Simulation summary

We ran PET-MAD-S 1.6 (machine-learned potential) on intermetallic BaHg2Ga3 (P6/mmm) and found that its cell volume per atom is 24.6 Å3/atom.

We ran r2SCAN on V12GaCoRh2 (Fm-3) and found that its cell volume per atom is 13.2 Å3/atom.

When intermetallic Co2Ni (I4/mmm) is calculated with PBEsol, the cell volume per atom is 10.4 Å3/atom.

We ran MACE-MPA-0 (machine-learned potential) on tin germanide (SnGe2) (I-4m2) and found that its cell volume per atom is 26.9 Å3/atom.